Simulation summary

Calculations on the (100) facet of CdHg₂Zn₂Te₅ (space group I-4m2, No. 119) (6.7 Å film) with r²SCAN yield an electron affinity χ of 3.94 eV.